First-principles data

| crystal | symmetry | theory | result |
|---|---|---|---|
| Ba3Ru2O9 | R-3c | r²SCAN | atomic volume 14.4 Å³ per atom |
| CuGaSnS4 | No. 82 | HSE | heat of formation -0.58 eV/atom |